Calculated properties

formula & system & theory & remark & result \\
\hline
reaction N$_2$O* → NO* + N* on Ru(0001) precovered with 1.3 DMPD per nm² & 1.59 nm² cell, dmpd: 2,4-dimethylpentadienyl & r²SCAN+rVV10//rev-vdW-DF2 & the same calculation in rev-vdW-DF2 missed its lab check on clean surfaces' barriers & activation barrier relative to the adsorbed reactant 0.20 eV; reverse barrier referenced to the products adsorbed separately 2.41 eV; E$_{TS}$ relative to the gas-phase reactant -1.46 eV \\
the reaction CH2CH* → CH2C* + H* on Si-terminated HfSi(210) (axes b < c < a) & - & optB88-vdW//rev-vdW-DF2 & the same calculation in rev-vdW-DF2 missed its lab check & activation barrier relative to the adsorbed reactant 0.86 eV \\
N(CH$_3$)$_2$* → CH$_3$NCH$_2$* + H* on C-precovered, Si-terminated NbSi$_2$(10$\bar{1}$2) (5.9 C/nm²) & 1.53 nm² cell & rev-vdW-DF2 & this method missed its lab check on clean surfaces' barriers; the surface itself rearranges; the layer rearranges into a lower form than its reference; the layer has a lower arrangement that the search missed; counts from the reactant's rearranged layer; the top may be too high, as its layer is in a higher form than the reactant's; the search may have missed a lower arrangement of the layer; the layer is metastable; a lower path, on which other bonds change too, may exist; the barrier may be too low, as DFT didn't follow the whole path & activation barrier relative to the adsorbed reactant 1.37 eV \\
CH$_3$CHCH$_2$N(CH$_3$)CH$_3$* → CH$_3$N(CH$_3$)CH$_2$CHCH$_2$* + H* step on a θ-CuAl$_2$(101) slab with mixed Al/Cu termination & - & optB88-vdW//rev-vdW-DF2 & the same calculation in rev-vdW-DF2 missed its lab check & activation barrier relative to the adsorbed reactant 1.53 eV \\